kotoite-type Mn$_3$B$_2$O$_6$, sulfur substituting for oxygen (S$_\text{O}$) (site 1 of 2), substituted fraction x = 1/24 | PBEsol+DMFT (remark: not the ground state) | largest persistent d-electron local moment in the paramagnet: 4.884 μB | instantaneous d-shell moment (maximum over sites): 4.895 μB
CsNiC$_2$N$_2$Cl (space group I4/mmm, #139), gold substituting for nickel (Au$_\text{Ni}$) (next to 4 C), substituted fraction x = 1/4 | PBEsol+DMFT | largest persistent d-electron local moment in the paramagnet: 1.812 μB | instantaneous d-shell moment (maximum over sites): 1.880 μB
(10$\bar{1}$0)-oriented ZrNiAl-type GdPdAl surface, film thickness 6.2 Å | PBEsol+DMFT | largest persistent d-electron local moment in the paramagnet: 0.000 μB | instantaneous d-shell moment (maximum over sites): 0.732 μB | mass enhancement m*/m: 1.002
Ti$_4$Fe$_2$As$_3$, (010)-cut slab, thickness ≈ 11 Å, indexed as {10-10} in the underlying hexagonal cell, Hf substituted for the outermost Ti | PBEsol+DMFT | largest persistent d-electron local moment in the paramagnet: 1.353 μB | instantaneous d-shell moment (maximum over sites): 2.136 μB | mass enhancement m*/m: 1.935
(1 0 0)-oriented BaVNiAs$_2$ surface (space group I$\bar{4}$m2, #119), film thickness 7.9 Å | PBEsol+DMFT | largest persistent d-electron local moment in the paramagnet: 2.123 μB | instantaneous d-shell moment (maximum over sites): 2.622 μB
L21 MnIr$_2$Ga, copper substituting for manganese (Cu$_\text{Mn}$), substituted fraction x = 1/8 | PBEsol+DMFT | largest persistent d-electron local moment in the paramagnet: 3.739 μB | instantaneous d-shell moment (maximum over sites): 3.875 μB
PdNi3GeSi3 (space group Pm) | PBEsol+DMFT | largest persistent d-electron local moment in the paramagnet: 0.036 μB | instantaneous d-shell moment (maximum over sites): 0.981 μB
(0 1 0)-oriented WRh$_2$Co surface (space group Ama2, #40), film thickness 9.2 Å | PBEsol+DMFT | largest persistent d-electron local moment in the paramagnet: 0.357 μB | instantaneous d-shell moment (maximum over sites): 1.527 μB | mass enhancement m*/m: 1.335
(1 1 0)-oriented MnAlSi surface (space group I4mm, #107), film thickness 10.6 Å | PBEsol+DMFT | largest persistent d-electron local moment in the paramagnet: 2.333 μB | instantaneous d-shell moment (maximum over sites): 2.839 μB
(1 0 0)-oriented FeBi$_2$F$_8$ surface (space group C2/m, #12), film thickness 9.3 Å | PBEsol+DMFT | largest persistent d-electron local moment in the paramagnet: 3.912 μB | instantaneous d-shell moment (maximum over sites): 3.923 μB
orthorhombic CuGeO3 (space group Pmma), sheet, 2 layers | PBEsol+DMFT (remark: not the ground state) | largest persistent d-electron local moment in the paramagnet: 0.863 μB | instantaneous d-shell moment (maximum over sites): 0.943 μB
Ti$_2$AgAl$_3$ (space group R$\bar{3}$m, #166), silicon substituting for aluminum (Si$_\text{Al}$), substituted fraction x = 1/12 | PBEsol+DMFT | largest persistent d-electron local moment in the paramagnet: 0.410 μB | instantaneous d-shell moment (maximum over sites): 1.700 μB